First-principles data

* NH2- and H-passivated Si(100)-2×1 (one of each per dimer, NH2 lining one side of the row and H the other), F atom (bonded to Si of the surface; one of 2 alike) of reacted XeF2 (split into Xe (with no bond to the surface) and 2 × F (on Si)), at a coverage of 0.85/nm²: r2SCAN+rVV10 (remark: other products may be lower) bond length F-Si (to the surface) 1.61 Å, height above the adsorbate-free surface's top heavy atom -0.1 Å